Simulation summary

r2SCAN run on WCrCl₆ [#146] finished: μ₀H_A (r²SCAN) = 18.6 T, r2SCAN-calculated hardness parameter √(K/(μ₀M_s²)) = 5.16, magnetic energy product limit calculated with r²SCAN = 24 kJ/m³, magnetization μ_0M (r2SCAN) = 0.35 T
r2SCAN run on Zn₃Co₁₂Fe₂La₂ [#160] finished: μ₀H_A (r²SCAN) = -0.3 T, r2SCAN-calculated hardness parameter √(K/(μ₀M_s²)) = 0.00, magnetic energy product limit calculated with r²SCAN = 0 kJ/m³, magnetization μ_0M (r2SCAN) = 1.09 T